| Crystal | Symmetry | System | Theory | Remark | Formation energy per atom [eV atom⁻¹] | experimental value |
|---|---|---|---|---|---|---|
| Ta2Ru2NiCo3 | C2/m | - | MACE-MPA-0 (machine-learned potential) | - | -0.21 | - |
| KNaSbNbO6 | Pmmm | - | DFT (PBE) | - | -2.04 | - |
| InGa2Al3N6 | Pm | - | DFT (LDA) | doubtful: it includes the strain energy of another functional's geometry | -1.07 | - |
| CdSb2TiS6 | R3 | - | DFT (PBE) | - | -0.70 | - |
| Sn2BiTaO6 | Pmm2 | - | rev-vdW-DF2 | - | -1.83 | - |
| Ca3PbF8 | Pm-3m | - | BLYP | - | -3.64 | - |
| Na2CdF2Cl2 | P4/mmm | - | DFT (r2SCAN) | doubtful: it includes the strain energy of another functional's geometry | -2.11 | - |
| CdHgSe2 | P4/mmm | started as P4/mmm | DFT (PBEsol) | - | -0.30 | - |
| CoPdCuIn | F-43m | - | DFT (LDA) | - | -0.01 | - |
| AlGaMgS4 | - | two-dimensional (2D) nanosheet | DFT (r2SCAN) | doubtful: it includes the strain energy of another functional's geometry | -1.01 | - |
| Cs2Ag2TiTe4 | P4_2/mcm | - | DFT (r2SCAN) | doubtful: it includes the strain energy of another functional's geometry | -0.88 | - |
| PdCoSi4 | P4/mmm | - | DFT (PBEsol) | - | -0.45 | - |
| AlBN2 | Amm2 | - | vdW-DF-C09 | doubtful: it includes the strain energy of another functional's geometry | -1.21 | - |
| Zn3ScGaO6 | R3m | - | SevenNet-l3i5+D3(BJ) (machine-learned potential) | - | -1.94 | - |
| TaV2Fe9 | P4/mmm | - | DFT (PBE) | - | -0.12 | - |
| Na2SrSiS4 | I-42m | - | PET-MAD-S 1.6 (machine-learned potential) | - | -1.52 | - |
| TiCu2Al | P4/mmm | - | DFT (LDA) | - | -0.19 | - |
| ZnSnN2 | R3m | - | PET-OMAD-S+D3(BJ) (machine-learned potential) | - | -0.04 | - |
| MoSi2-type AlAu2 | I4/mmm | - | PET-OMat-S (machine-learned potential) | - | -0.32 | AlAu2 (γ): formation enthalpy = -104.7 kJ/mol |
| MgZnO2 | Imma | - | DFT (LDA) | - | -2.38 | - |
| Ga4AlN5 | C2/m | - | MACE-MPA-0 (machine-learned potential) | - | -0.26 | - |
| Sn2C3 | R-3m | - | rVV10 | - | 1.05 | - |
| LaPrV2O6 | P4/mmm | - | DFT (r2SCAN) | doubtful: it includes the strain energy of another functional's geometry | -3.22 | - |
| Na2CuClBr2 | P3m1 | - | PET-OMAD-S (machine-learned potential) | - | -1.17 | - |